Computed values

[r2SCANh] Be2GeSiN4 (No. 121): formation energy per atom = -1.09 eV per atom
[r2SCAN+rVV10] NaClF2 (R-3m): formation energy per atom = -1.78 eV per atom
[r²SCAN] Ta3La2K3O12 (No. 1): formation energy per atom = -3.08 eV per atom
[r²SCAN] CdPtY4 (No. 216): formation energy per atom = -0.66 eV per atom
[GGA-PBE] Be5Ge3Si2N10 (No. 1): formation energy per atom = -0.81 eV per atom
[GGA-PBE] CrMgO4 (No. 152): formation energy per atom = -2.12 eV per atom [experiment: CrMgO4 (phase not stated): formation enthalpy -321.1 kcal/mol, or -2.321 eV/atom (298 K)]
[r2SCAN+rVV10] Bi2Si2O5 (C2): formation energy per atom = -2.12 eV per atom
[r²SCAN] hexagonal diamond Si (P63/mmc): formation energy per atom = 0.01 eV per atom
[r2SCAN+rVV10] Li3Y2AsP2 (R-3m): formation energy per atom = -1.33 eV per atom
[r2SCAN+rVV10] Cs2CdCrCl6 (P4/mmm): formation energy per atom = -1.86 eV per atom
[r2SCAN+U] WVLiCl6 (No. 149): formation energy per atom = -1.43 eV per atom
[r2SCAN+rVV10] ThPb2KrO4 (No. 123): formation energy per atom = -2.19 eV per atom
[HSE06+D3] CdBr2 (No. 166): formation energy per atom = -0.71 eV per atom [experiment: CdBr2 (C19, R-3m): formation enthalpy -316.2 kJ/mol (298.15 K)]
[r²SCAN] Sm2O3 (R-3c): formation energy per atom = -3.68 eV per atom [experiment: Sm2O3 (monoclinic, C2/m): formation enthalpy -433.9 kcal/mol (298.15 K)]
[r2SCAN+U+rVV10] CoNbBr6 (C2): formation energy per atom = -0.88 eV per atom
[r2SCAN+rVV10] Bi3MgCa2Cs3 (No. 59): formation energy per atom = -0.83 eV per atom
[GGA-PBE] CsBaBr3 (Pnma), no spin: formation energy per atom = -2.08 eV per atom
[r²SCAN] MnO(OH) (C2/m): formation energy per atom = -1.67 eV per atom [experiment: MnO(OH) (monoclinic, P21/c): formation enthalpy -577 kJ/mol, or -1.5 eV/atom (298 K)]
[r2SCAN+rVV10] RuMg2LaO6 (No. 148): formation energy per atom = -2.53 eV per atom
[r²SCAN] CsGdZnO3 (Cmcm): formation energy per atom = -2.40 eV per atom
[r²SCAN] wurtzite-stannite CdCu2GeS4 (No. 31): formation energy per atom = -0.52 eV per atom
[r²SCAN] pyrochlore Ti2Sm2O7: formation energy per atom = -3.60 eV per atom
[r²SCAN] ZnCd3S4 (No. 115): formation energy per atom = -0.84 eV per atom
[r²SCAN] Ag2SrC2O6 (No. 166): formation energy per atom = -1.47 eV per atom
[r²SCAN] Ba3Ti3O12B2 (No. 189): formation energy per atom = -3.21 eV per atom
[r²SCAN] rhombohedral AlLaO3 (No. 167), ISPIN = 1: formation energy per atom = -3.62 eV per atom [experiment: AlLaO3 (perovskite, R-3c): formation enthalpy -1801.6 kJ/mol (298 K)]
[HSE06] Aurivillius-phase Nb2Bi2BaO9: formation energy per atom = -2.27 eV per atom
[r²SCAN] Mn3Y3LiGe2 (No. 189): formation energy per atom = -0.48 eV per atom
[r²SCAN] WNiHg2O6 (No. 1): formation energy per atom = -1.22 eV per atom
[r²SCAN] Al2Sr3O5Cl2 (No. 139), ISPIN = 1: formation energy per atom = -3.14 eV per atom
[r²SCAN] MnNa6O4 (No. 186): formation energy per atom = -1.48 eV per atom
[HSE06+D3] CrScS3 (No. 182): formation energy per atom = -1.60 eV per atom